When a (001) slab of SrSn3Se4 [Pm] is calculated with r2SCAN+rVV10 (remark: may be polar), the surface energy is 0.39 J/m2. When L21 Pd2MnAl is calculated with r²SCAN, the density is 8.41 g/cm³, the energy above competing phases is 17 meV/atom, the cohesive energy is 4.47 eV/atom and the states at Fermi level is 0.41 per eV per atom. We ran r²SCAN on a (310) slab of Ba4O3 [Pm-3m] and found that its work function is 2.20 eV. We ran r²SCAN on a (110) slab of W2Al3Ge [P1] and found that its surface energy is 1.93 J/m2.